Calculated properties

We ran DFT-r2SCAN on YMoN3 (space group Ama2) and found that its d_max from N to its first coordination shell is 2.142 Å.

We ran DFT-HSE06 on Ga₃As₂Sb (space group P6₃mc) (with the lattice vectors of Al₃As₂Sb) and found that its calculated electronic band gap is 0.3 eV.

We ran DFT (LDA) on In2NP (space group P3m1) (-0.75% biaxial strain in the (0001) plane) and found that its volume per atom is 20 Å3/atom.

When HfAu₂ (space group I4/mmm) is calculated with BEEF-vdW, the formation energy from the elements is -0.5 eV per atom.

When ordered YSb₀.₅As₀.₅ (space group P4/mmm) is calculated with MS-PBEl, the ΔE_mix vs. Fm-3m YSb and Fm-3m YAs is 55.28 meV/atom.

When Sc₃Sb₂Te (space group Immm) is calculated with DFT-HSE06, the calculated electronic band gap is 0.0 eV.

When BaHfBi2 (space group R-3m) is calculated with rev-vdW-DF2, the volume per atom is 35 Å3/atom.

We ran DFT (LDA) on ordered ScSe₀.₅Te₀.₅ (space group P6₃/mmc) and found that its density of states within about 0.2 eV of the Fermi energy is 0.592 states/eV per atom.

We ran PET-OMat-S (machine-learned potential) on AuPt (space group P-6m2) and found that its lowest zone-centre optic mode frequency (negative when imaginary) is 107.1 cm⁻¹.

We ran PBE0-1/3 on KGaS₃ (space group Cmc2₁) and found that its calculated electronic band gap is 2.8 eV.

We ran DFT-PBEsol on LiYS₂ (space group P4/mmm) and found that its volume per atom is 20 Å3/atom.

When HfWSe₂Te₂ (space group P-6m2) is calculated with rVV10, the theoretical density is 8.361 g/cm³, the avg. NN distance rNN is 2.754 Å, the a is 3.586 Å, the cell length c is 13.83 Å and the ⟨d⟩ from the Hf site to its 6 NNs is 2.879 Å.